First-principles data

amorphous oxide with a metal composition of In:Ga:Zn = 1:1:2, O atom (bonded to 2 In and 1 Zn; 3.92 Å from the defect) at interstitial H (charge -1; as a hydroxyl; nearest metals Zn at 2.5 Å, Zn at 2.5 Å, Zn at 2.7 Å, Ga at 2.8 Å and In at 3.1 Å) / LAK on r²SCAN geometries (remark: such values missed their lab check; a learned potential made the glass; it may ionize in a larger cell; metals trap two of the electrons, and in HSE06 such forms are almost never as stable as charge +1; includes a lasting rearrangement of the glass) / ¹⁷O quadrupolar coupling constant C_Q 3.46 MHz
gallium zinc oxide (amorphous, 1 Ga per 5 Zn), O atom (bonded to 1 Ga and 2 Zn; 2.73 Å from the defect) at interstitial H (charge +1; as a hydroxyl; nearest metals Zn at 2.5 Å, Ga at 2.5 Å, Zn at 2.5 Å, Zn at 2.6 Å and Zn at 2.7 Å) / HSE06 on r²SCAN geometries (remark: such values missed their lab check; a learned potential made the glass) / ¹⁷O quadrupolar coupling constant C_Q 5.24 MHz
amorphous oxide with a metal composition of In:Ga:Zn = 1:2:1, O atom (bonded to 2 Ga and 1 Zn; 3.25 Å from the defect) at an O vacancy holding one H (charge +1; as H on metal; the missing O was bonded to 2 Ga and 1 Zn; nearest metals Ga at 1.6 Å, Zn at 2.6 Å, Ga at 2.7 Å, Ga at 2.9 Å and Ga at 3.1 Å) / LAK on r²SCAN geometries (remark: such values missed their lab check; a learned potential made the glass) / ¹⁷O quadrupolar coupling constant C_Q 5.17 MHz
amorphous oxide with a metal composition of In:Ga:Zn = 3:2:1, O atom (bonded to 2 In, 1 Ga and 1 Zn; to 3 In and 1 Ga without the defect; 2.61 Å from the defect) at an O vacancy with one H 6.8 Å away (charge +1; as H on metal; the missing O was bonded to 2 In, 1 Ga and 1 Zn; the metals nearest to the vacant site are Zn at 1.9 Å, In at 1.9 Å, Ga at 2.3 Å, In at 2.5 Å and In at 3.4 Å) / r²SCAN (remark: such values missed their lab check; a learned potential made the glass; includes a lasting rearrangement of the glass; the sign means little, as η is near 1) / ¹⁷O quadrupolar coupling constant C_Q -3.28 MHz / electric field gradient asymmetry parameter 1